Computed values

Ti2V2Mn2FeCo [P4mm, No. 99] was studied in PBE (remark: doubtful: it includes the strain energy of another functional's geometry), where its energy relative to the composition-weighted average of TiVMnFe and TiVMnCo in their P4mm forms equals 2.439 meV per atom.